Calculated properties

rev-vdW-DF2 gives a stack of two antiparallel HfS$_{2}$ monolayers slipping from the AbC AcB to the AbC BaC stacking sequence (atomic planes listed from the bottom, A/B/C for anions and a/b/c for cations) (remark: not checked against measurements; sensitive to the choice of valence shells) a shear-type domain boundary energy (Frenkel-Kontorova) of 0.659 eV/nm, a Frenkel-Kontorova tensile soliton energy of 1.024 eV/nm and a tensile DW width (FK model) of 7.42 nm.